At the r²SCAN level, cubic Ca3PBr3 (space group Pm-3m, No. 221) shows a directionally averaged hole effective mass (harmonic mean) of 0.452 m₀.

At the HLE16 level, tetragonal thallium aluminum hydride (Tl2AlH5) (space group P4/mmm, No. 123) shows a directionally averaged hole effective mass (harmonic mean) of 0.477 m₀.

According to PBEsol, rhombohedral SrCaNI (space group R-3m, No. 166) (remark: doubtful) has a directionally averaged hole effective mass (harmonic mean) of 2.400 m₀.

According to PBEsol, monoclinic CaH4Se2Br2 (space group C2/m, No. 12) has a directionally averaged hole effective mass (harmonic mean) of 0.943 m₀.

At the TASK level, tetragonal Na5AuO2Te (space group P4/mmm, No. 123) shows a directionally averaged hole effective mass (harmonic mean) of 1.059 m₀.

According to r2SCAN+D3(BJ), Al2PBi (space group I-42d) has a directionally averaged hole effective mass (harmonic mean) of 0.258 m₀.

At the PBEsol level, rhombohedral Zn7Se6Te (space group R3m, No. 160) shows a directionally averaged hole effective mass (harmonic mean) of 0.265 m₀, a GH of 27.97 GPa, a Hill Young's modulus EH of 72.98 GPa, an elastic tensor component C11 of 106.2 GPa and an elastic tensor component C12 of 43.12 GPa.

At the PBEsol+D3 level, Rb3K3Hg3Te2Se (space group Imm2) (remark: doubtful) shows a directionally averaged hole effective mass (harmonic mean) of 0.631 m₀.